Computed values

According to r²SCAN+rVV10, CsTa3SnSb4 (P6/mmm) has a density ρ of 8.06 g/cm^3, a signed distance to the hull of all other phases (positive above) of -6 meV atom⁻¹, an E_coh per atom of 4.80 eV/atom and a DOS(E_F) of 0.21 per eV per atom.